Simulation summary

We ran r²SCAN on the (110) face of tetragonal ordered ZrIn0.8Al0.2 [P4/mmm, tetragonal] and found that its surface energy is 1.34 J/m2.
When K2Pb2O3 [I213] is calculated with r²SCAN, the bulk modulus is 24 GPa.